- Cd6ZnHg3Se2Te8 in No. 6: PBEsol formation energy -0.3 eV per atom
- LiNbO3-type zinc metastannate in No. 161, Be_Sn defect, substituted fraction x = 1/8: PBEsol net spin magnetization integrated over the cell 1.997 μ_B, largest local magnetic moment (spin contribution) 0.243 μ_B
- Sc2VIr5B2 in No. 127, Ru_Ir defect (4-fold site), substituted fraction x = 1/20: r2SCAN unit-cell edge length a 9.397 angstrom, c-axis lattice parameter 3.037 angstrom, mean distance between the dopant and its 4 nearest neighbours 2.223 angstrom, per-atom volume change ΔV/V_0 -0.343 %
- HfSe5 in No. 63, ultrathin sheet, N = 2 layers: rev-vdW-DF2 calculated band gap E_g 0.0 eV
- Pb8STe7 in No. 2, In_Pb defect (site 2 of 4), substituted fraction x = 1/16: HSE06 (remark: doubtful) calculated maximum bandgap in the neighbourhood of the Fermi energy 0.316 eV
- t-tellurium(0001) surface, film 11.9 angstroms in thickness: PBEsol surface energy γ 0.3 J/m^2
- ZrTi2V2N5 in No. 139: PBEsol single-crystal elastic constant C33 591.1 GPa, single-crystal elastic constant C44 135.8 GPa, ν (Hill average) 0.254, aggregate compressional wave velocity V_P 9.188 km/s, transverse acoustic velocity v_T in polycrystalline form 5.276 km/s, Debye temperature derived from elastic moduli 821.5 K
- cubic hafnium pyrovanadate in No. 205, Sc_Hf defect, substituted fraction x = 1/4: HSE06 substitutional energy 3.7 eV
- Ta3W2Mo in No. 65, Ag_Mo defect, 25% Ag doping: r2SCAN N(E) within ~0.4 eV of E_F 0.643 states/eV per atom
- Hf2Ti2VSe10 in No. 12: r2SCAN+D3(BJ)-ATM total magnetic moment per atom 0.1 μB per atom
- tetragonal BaNi2P4: OFR2 (remark: doubtful) N(E) within ~0.4 eV of E_F 0.371 states/eV per atom
- Pd4Cu5 in No. 139: r2SCAN formation energy -0.1 eV per atom